Computed values

* YbCu4In in F-43m: DFT (r2SCAN) lattice constant a 7.154 Å [experimental value: a = 7.157 Å (AuBe5 type, neutron powder diffraction)]
* LiScPdSn in F-43m: DFT (r2SCAN) lattice constant a 6.494 Å
* Ga₂NbV₂, (001) surface slab, about 10 Å thick ({110} on the underlying tetragonal axes): DFT (PBEsol) lattice constant a 3.343 Å, length of lattice vector b 9.010 Å, mean nearest-neighbour distance 2.554 Å, out-of-plane distance between the outermost atoms 8.131 Å
* orthorhombic BiGaIr₂Nb₂ in Fdd2, cobalt substituting for iridium, 1 in 8: DFT (r2SCAN) lattice constant a 8.687 Å, length of lattice vector b 8.685 Å, unit-cell parameter c 12.25 Å, mean dopant–neighbour distance over the 8 closest atoms 2.592 Å, per-atom volume change ΔV/V_0 -1.546 %
* monoclinic AlO₄W in C2/m, phosphorus substituting for oxygen (site 3 of 3), 1 in 24: hybrid DFT (HSE06) lattice constant a 9.212 Å, length of lattice vector b 5.868 Å, unit-cell parameter c 4.625 Å, mean dopant–neighbour distance over the 3 closest atoms 2.315 Å, per-atom volume change ΔV/V_0 5.736 %
* CsCl-type AsNp in Pm3̄m: DFT (PBEsol) lattice constant a 3.439 Å, volumetric mass density 12.73 g cm⁻³, mean nearest-neighbour distance 2.979 Å, average distance between As and its 8 nearest neighbours 2.979 Å
* tetragonal ordered Ba₀.₇₅Sr₀.₂₅Mg in P4/mmm: DFT (r2SCAN) lattice constant a 4.344 Å, unit-cell parameter c 17.22 Å
* Hf3Rh2In3 in P-62m, Fe substituting for Rh, 1 in 6: DFT (r2SCAN) lattice constant a 7.439 Å, unit-cell parameter c 3.231 Å, mean dopant–neighbour distance over the 11 closest atoms 2.848 Å, per-atom volume change ΔV/V_0 -1.095 %